r2SCAN run on CN2Ta3Zr3 in P3m1 finished: phonon-limited basal-plane resistivity at 300 K = 58.86 micro-ohm cm, phonon contribution to the c-axis resistivity at 300 K = 77.26 micro-ohm cm, electron-phonon interaction constant lambda = 0.489, electron mean free path (EMFP) at 300 K = 5.001 nm
PBEsol run on AgBaO2 in P4/mmm finished: phonon-limited basal-plane resistivity at 300 K = 13.12 micro-ohm cm, phonon contribution to the c-axis resistivity at 300 K = 1304 micro-ohm cm, electron-phonon interaction constant lambda = 0.270, electron mean free path (EMFP) at 300 K = 12.36 nm
r2SCAN run on RuTi4W in P4/mmm (remark: doubtful) finished: phonon-limited basal-plane resistivity at 300 K = 78.58 micro-ohm cm, phonon contribution to the c-axis resistivity at 300 K = 169.9 micro-ohm cm, electron-phonon interaction constant lambda = 2.241, electron mean free path (EMFP) at 300 K = 1.053 nm
PBEsol run on NiRu in P4/nmm finished: phonon-limited basal-plane resistivity at 300 K = 8.834 micro-ohm cm, phonon contribution to the c-axis resistivity at 300 K = 12.21 micro-ohm cm, electron-phonon interaction constant lambda = 0.398, electron mean free path (EMFP) at 300 K = 5.317 nm
r2SCAN run on Pd2PtTi in P4/mmm, lattice parameters set to HfPtPd2 values finished: phonon-limited basal-plane resistivity at 300 K = 17.59 micro-ohm cm, phonon contribution to the c-axis resistivity at 300 K = 16.61 micro-ohm cm, electron-phonon interaction constant lambda = 0.097, electron mean free path (EMFP) at 300 K = 34.37 nm
PBEsol run on C4MoSi2V in P3m1, lattice parameters set to WMoSi2C4 values finished: phonon-limited basal-plane resistivity at 300 K = 163.1 micro-ohm cm, phonon contribution to the c-axis resistivity at 300 K = 148.3 micro-ohm cm, electron-phonon interaction constant lambda = 0.922, electron mean free path (EMFP) at 300 K = 1.563 nm
r2SCAN run on Ti2CGe in R3m finished: phonon-limited basal-plane resistivity at 300 K = 14.38 micro-ohm cm, phonon contribution to the c-axis resistivity at 300 K = 35.91 micro-ohm cm, electron-phonon interaction constant lambda = 0.359, electron mean free path (EMFP) at 300 K = 7.235 nm; vs experiment: Ti2CGe (211 MAX phase, P63/mmc): resistivity 30 μΩ cm (300 K)
r2SCAN run on AlGa2Ti in I4/mmm finished: phonon-limited basal-plane resistivity at 300 K = 11.94 micro-ohm cm, phonon contribution to the c-axis resistivity at 300 K = 11.84 micro-ohm cm, electron-phonon interaction constant lambda = 0.209, electron mean free path (EMFP) at 300 K = 12.90 nm